Crystal; Space group; Theory; Total energy with respect to the R3m configuration with 100% unlike-atom pairs [meV atom⁻¹]
Bi2SSeTe; #11; PBE+D3(BJ); 4.580